Relaxed structures from a DFT study of EtSH adsorbed on fluorinated α-Al2O3(1-102), with 8.2 terminal F and 8.2 bridging F per nm²

They can include metastable forms and reference structures, such as a clean host or a free molecule. Learned potentials proposed many of the starting structures, and made any amorphous part.

A slab (Al60C2F40H6O70S), relaxed in r2SCAN+rVV10 with the first 60 atoms held:
179
Lattice="10.7983 0 0 0.6738 11.2722 0 0 0 33" pbc="T T F"
F 8.85 0.266 5
F 0.411 1.904 5.001
F 4.666 2.52 5.001
F 7.024 4.159 5.001
F 0.482 4.775 5.001
F 2.84 6.413 5.001
F 7.095 7.029 5
F 9.453 8.667 5.001
F 2.911 9.284 5.001
F 5.269 10.922 5.001
F 1.98 0.335 6.452
F 6.678 0.714 6.452
F 8.594 2.59 6.452
F 2.493 2.968 6.452
F 4.409 4.844 6.452
F 9.107 5.222 6.452
F 11.023 7.099 6.452
F 4.922 7.477 6.452
F 6.838 9.353 6.452
F 0.738 9.731 6.452
Al 8.525 0.551 6.565
Al 0.829 1.789 6.566
Al 4.34 2.805 6.566
Al 7.442 4.043 6.566
Al 10.954 5.06 6.566
Al 3.258 6.297 6.566
Al 6.769 7.314 6.565
Al 9.871 8.552 6.565
Al 2.585 9.569 6.565
Al 5.686 10.806 6.566
O 10.213 0.896 7.395
O 4.372 1.134 7.395
O 6.029 3.15 7.395
O 10.986 3.389 7.395
O 1.844 5.405 7.395
O 6.801 5.643 7.395
O 8.458 7.659 7.395
O 2.617 7.898 7.395
O 4.273 9.914 7.395
O 9.231 10.152 7.395
Al 2.865 0.33 8.176
Al 6.187 1.45 8.176
Al 9.479 2.585 8.176
Al 2.002 3.704 8.176
Al 5.295 4.839 8.176
Al 8.616 5.959 8.176
Al 1.11 7.094 8.176
Al 4.431 8.213 8.176
Al 7.724 9.348 8.176
Al 11.045 10.468 8.176
O 8.004 1.367 8.489
O 1.796 1.802 8.488
O 3.819 3.622 8.489
O 8.411 4.057 8.489
O 10.433 5.876 8.489
O 4.226 6.311 8.489
O 6.248 8.13 8.489
O 10.84 8.565 8.489
O 2.063 10.385 8.489
O 6.655 10.82 8.489
O 5.484 1.723 9.849
O 10.101 2.157 9.846
O 5.906 4.415 9.85
O 7.92 6.24 9.848
O 10.351 10.742 9.849
O 1.309 3.981 9.855
O 1.722 6.663 9.856
O 3.736 8.49 9.854
O 8.337 8.921 9.852
O 4.148 11.174 9.853
Al 8.586 0.925 10.191
Al 1.115 2.052 10.194
Al 4.405 3.184 10.192
Al 7.721 4.304 10.187
Al 11.02 5.44 10.191
Al 3.537 6.558 10.193
Al 6.834 7.694 10.191
Al 10.154 8.814 10.192
Al 2.65 9.951 10.193
Al 5.962 11.072 10.192
O 7.095 0.091 10.916
O 1.232 0.349 10.916
O 2.913 2.349 10.915
O 7.832 2.587 10.862
O 9.53 4.609 10.895
O 3.661 4.856 10.916
O 5.343 6.859 10.915
O 10.277 7.111 10.92
O 1.161 9.111 10.919
O 6.088 9.366 10.917
Al 3.028 0.651 11.648
Al 6.363 1.768 11.632
Al 9.652 2.894 11.596
Al 2.166 4.017 11.638
Al 5.477 5.153 11.63
Al 8.782 6.27 11.631
Al 1.277 7.403 11.648
Al 4.594 8.532 11.633
Al 7.898 9.66 11.631
Al 11.21 10.787 11.631
O 4.847 0.539 11.978
O 9.459 0.96 11.969
O 0.663 2.801 11.994
O 5.271 3.223 11.973
O 7.289 5.051 11.972
O 1.079 5.474 11.992
O 3.095 7.3 11.982
O 7.697 7.731 11.977
O 9.711 9.55 11.974
O 3.509 9.991 11.985
O 8.903 3.119 13.198
O 6.942 1.326 13.345
O 2.751 3.604 13.331
O 4.793 5.404 13.338
O 9.385 5.843 13.338
O 5.184 8.093 13.338
O 7.211 9.908 13.34
O 0.999 10.359 13.338
O 2.33 0.909 13.358
O 0.605 7.663 13.359
Al 5.469 0.107 13.64
Al 4.561 3.499 13.637
Al 7.948 4.556 13.63
Al 3.713 6.867 13.65
Al 6.999 8.003 13.646
Al 10.326 9.14 13.646
Al 8.796 1.323 13.656
Al 1.229 2.407 13.701
Al 0.397 5.71 13.678
Al 2.808 10.275 13.656
O 4.74 1.801 14.421
O 6.407 3.813 14.42
O 2.216 6.071 14.444
O 7.177 6.305 14.43
O 8.823 8.326 14.431
O 2.979 8.572 14.438
O 4.63 10.582 14.432
O 9.588 10.831 14.421
O 10.547 1.601 14.519
O 0.554 4.05 14.562
Al 3.329 0.915 15.238
Al 6.432 2.134 15.202
Al 5.765 5.407 15.215
Al 8.866 6.641 15.195
Al 1.555 7.682 15.228
Al 4.667 8.91 15.247
Al 8.18 9.94 15.226
Al 2.257 4.404 15.301
F 8.867 4.552 15.313
Al 11.261 11.168 15.259
F 6.344 0.1 15.375
F 8.268 1.977 15.372
F 2.286 2.402 15.352
F 4.112 4.242 15.371
F 10.707 6.497 15.38
F 4.61 6.858 15.375
F 6.508 8.735 15.367
F 11.204 9.15 15.378
F 2.305 11.01 15.396
Al 10.046 3.088 15.833
F 10.173 0.198 16.815
F 3.742 0.776 16.809
F 6.152 2.423 16.791
F 6.188 5.272 16.797
F 8.578 6.787 16.802
F 1.914 7.594 16.818
F 4.356 9.161 16.826
F 8.559 9.767 16.804
F 0.482 2.688 16.863
F 2.041 4.808 16.872
H 7.829 4.197 17.643
S 8.884 3.409 17.946
H 10.526 5.218 17.913
C 9.988 4.693 18.701
H 0.79 3.326 19.193
H 9.302 5.394 19.172
C 10.938 4.047 19.685
H 0.769 4.827 20.117
H 10.397 3.55 20.49

A slab (Al60C2F40H6O70S), relaxed in r2SCAN+rVV10 with the first 60 atoms held:
179
Lattice="10.7983 0 0 0.6738 11.2722 0 0 0 33" pbc="T T F"
F 8.85 0.266 5
F 0.411 1.904 5.001
F 4.666 2.52 5.001
F 7.024 4.159 5.001
F 0.482 4.775 5.001
F 2.84 6.413 5.001
F 7.095 7.029 5
F 9.453 8.667 5.001
F 2.911 9.284 5.001
F 5.269 10.922 5.001
F 1.98 0.335 6.452
F 6.678 0.714 6.452
F 8.594 2.59 6.452
F 2.493 2.968 6.452
F 4.409 4.844 6.452
F 9.107 5.222 6.452
F 11.023 7.099 6.452
F 4.922 7.477 6.452
F 6.838 9.353 6.452
F 0.738 9.731 6.452
Al 8.525 0.551 6.565
Al 0.829 1.789 6.566
Al 4.34 2.805 6.566
Al 7.442 4.043 6.566
Al 10.954 5.06 6.566
Al 3.258 6.297 6.566
Al 6.769 7.314 6.565
Al 9.871 8.552 6.565
Al 2.585 9.569 6.565
Al 5.686 10.806 6.566
O 10.213 0.896 7.395
O 4.372 1.134 7.395
O 6.029 3.15 7.395
O 10.986 3.389 7.395
O 1.844 5.405 7.395
O 6.801 5.643 7.395
O 8.458 7.659 7.395
O 2.617 7.898 7.395
O 4.273 9.914 7.395
O 9.231 10.152 7.395
Al 2.865 0.33 8.176
Al 6.187 1.45 8.176
Al 9.479 2.585 8.176
Al 2.002 3.704 8.176
Al 5.295 4.839 8.176
Al 8.616 5.959 8.176
Al 1.11 7.094 8.176
Al 4.431 8.213 8.176
Al 7.724 9.348 8.176
Al 11.045 10.468 8.176
O 8.004 1.367 8.489
O 1.796 1.802 8.488
O 3.819 3.622 8.489
O 8.411 4.057 8.489
O 10.433 5.876 8.489
O 4.226 6.311 8.489
O 6.248 8.13 8.489
O 10.84 8.565 8.489
O 2.063 10.385 8.489
O 6.655 10.82 8.489
O 5.487 1.733 9.847
O 10.098 2.16 9.85
O 8.338 8.911 9.85
O 4.151 11.174 9.848
O 1.311 3.982 9.853
O 5.907 4.411 9.855
O 7.92 6.229 9.856
O 1.724 6.667 9.852
O 3.736 8.49 9.851
O 10.354 10.745 9.851
Al 8.59 0.928 10.188
Al 1.112 2.057 10.192
Al 4.403 3.188 10.194
Al 7.723 4.304 10.191
Al 11.021 5.436 10.193
Al 3.54 6.559 10.192
Al 6.836 7.69 10.192
Al 10.15 8.814 10.192
Al 2.648 9.949 10.191
Al 5.965 11.063 10.19
O 7.095 0.075 10.863
O 1.233 0.351 10.915
O 2.916 2.351 10.917
O 7.85 2.603 10.898
O 9.531 4.603 10.92
O 3.66 4.854 10.916
O 5.344 6.855 10.913
O 10.274 7.108 10.919
O 1.158 9.115 10.916
O 6.088 9.36 10.916
Al 3.042 0.643 11.631
Al 6.35 1.762 11.597
Al 9.652 2.894 11.635
Al 5.465 5.146 11.638
Al 8.78 6.266 11.643
Al 1.284 7.409 11.629
Al 4.596 8.531 11.63
Al 7.89 9.669 11.634
Al 11.209 10.795 11.632
Al 2.18 4.017 11.65
O 4.84 0.538 11.971
O 9.453 0.977 11.975
O 0.673 2.796 11.985
O 5.276 3.221 11.994
O 7.279 5.038 11.991
O 1.087 5.477 11.981
O 3.097 7.3 11.976
O 7.696 7.728 11.978
O 9.708 9.562 11.975
O 3.506 9.985 11.973
O 6.95 1.26 13.2
O 2.358 0.896 13.34
O 8.96 3.161 13.342
O 4.798 5.404 13.33
O 0.595 7.668 13.333
O 5.18 8.098 13.337
O 7.208 9.907 13.348
O 1 10.362 13.343
O 2.778 3.577 13.362
O 9.365 5.844 13.351
Al 8.675 1.253 13.633
Al 0.384 5.762 13.645
Al 3.72 6.863 13.643
Al 6.992 8.005 13.642
Al 10.32 9.132 13.642
Al 2.825 10.269 13.646
Al 5.508 0.182 13.659
Al 1.291 2.36 13.654
Al 4.637 3.481 13.701
Al 7.852 4.601 13.677
O 10.567 1.573 14.433
O 0.546 4.057 14.431
O 2.198 6.084 14.423
O 7.154 6.315 14.442
O 8.822 8.327 14.43
O 2.974 8.575 14.431
O 4.637 10.589 14.425
O 9.579 10.827 14.425
O 4.776 1.801 14.52
O 6.38 3.817 14.564
Al 9.912 3.166 15.194
Al 2.235 4.415 15.231
Al 8.856 6.654 15.231
Al 1.561 7.682 15.238
Al 4.669 8.921 15.235
Al 8.156 9.923 15.21
Al 11.271 11.173 15.214
Al 3.329 0.9 15.256
F 8.168 2.017 15.314
Al 5.743 5.434 15.307
F 6.344 0.102 15.373
F 2.176 2.342 15.391
F 4.048 4.361 15.358
F 8.78 4.63 15.382
F 10.706 6.496 15.366
F 4.59 6.885 15.372
F 6.514 8.739 15.375
F 11.204 9.134 15.371
F 2.319 11.012 15.383
Al 6.295 2.202 15.832
F 10.249 0.168 16.797
F 3.785 0.729 16.819
F 10.187 3.004 16.802
F 1.859 4.637 16.804
F 8.585 6.931 16.816
F 1.957 7.555 16.814
F 4.356 9.177 16.814
F 8.552 9.855 16.799
F 5.28 3.007 16.865
F 6.215 5.465 16.873
H 8.439 0.956 17.642
S 7.2 1.399 17.943
H 7.797 3.767 17.926
C 7.656 3.023 18.708
H 8.62 2.837 19.18
H 5.631 3.592 19.201
C 6.591 3.451 19.694
H 6.889 4.407 20.128
H 6.478 2.723 20.497
